Simulation summary

Q: What does r²SCAN+DMFT at 600 K with a fixed double counting, paramagnetic give for Fe4CoAl5 in P4/m (double counting: fixed, bands: r2scan, kelvin: 600)?
A: The paramagnet's gap by DMFT is 0.0 eV, the paramagnet's largest lasting local moment along one axis by DMFT is 0.87 μB and the largest instantaneous local moment along one axis by DMFT is 1.79 μB.

Task: estimate the DFT (r2SCAN) result for MnAl2 in C2/c.
Answer: formation energy -0.23 eV/atom

Q: What does G0W0 from HSE06 with spin-orbit coupling give for hexagonal Ge2Sb2Te5 in P-3m1 (start: HSE06)?
A: The margin of the class by G0W0 is 0.35 eV and the inversion energy by G0W0 (negative if inverted) is 0.35 eV.

Task: estimate the r²SCAN+rVV10 result for Mg2Fe2Se5 in C2/m.
Answer: calculated band gap 0.42 eV

Q: What does r²SCAN+rVV10 give for Co2Zr2TaN5 in P1?
A: The density is 8.36 g/cm³, the energy above competing phases is 76 meV/atom and the cohesive energy is 6.58 eV/atom.

Task: estimate the optB86b-vdW result for RuTa3S8 in Imm2.
Answer: magnetic moment 0.00 μB/atom

Task: estimate the DFT (r2SCAN) result for Cs9(CN)2I7 in Immm.
Answer: calculated band gap 4.63 eV

Task: estimate the DFT (r2SCAN) result for La3AgO5 in R3m.
Answer: density 6.18 g/cm³, energy above competing phases 49 meV/atom and cohesive energy 6.27 eV/atom